Simulation summary

According to HSE06 ΔSCF on r2SCAN geometries, an In atom (with a share of the trapped electrons; neighbours O at 2.14, 2.16, 2.28 and 2.58 Å; nearest metal Zn at 2.55 Å; 3.28 Å from the defect) at interstitial H (charge -1; as a hydroxyl; nearest metals Zn at 2.5 Å, Ga at 2.6 Å, Ga at 2.6 Å, Zn at 2.7 Å and In at 3.0 Å) in amorphous InGaZnO4 (remark: not checked against measurements; a learned potential made the glass; it may ionize in a larger cell; metals trap two of the electrons, and in HSE06 such forms are almost never as stable as charge +1; includes a lasting rearrangement of the glass; without the cell's charged background, about 0.2 eV higher per unit of positive charge) has an EB(In 3d) − ⟨EB(In 3d, defect-free film)⟩ of -0.64 eV.